Within r2SCAN with HSE06 band edges, F replacing O in Na₃SbO₃ in I-43m is found to have an E_ZPL (electron capture, initial charge +1) of 2.19 eV, a relaxation energy E_rel (electron capture, initial charge +1) of 1.10 eV, a ⟨ħω⟩ (e⁻ capture, initial q = +1) of 38 meV, a lower bound to the Huang-Rhys S factor for electron capture at a centre in charge state +1 of 29.2, a configuration-coordinate crossing-point barrier for electron capture by the +1 charge state of 0.27 eV and a vertical emission energy for radiative electron capture by the +1 state of 1.09 eV.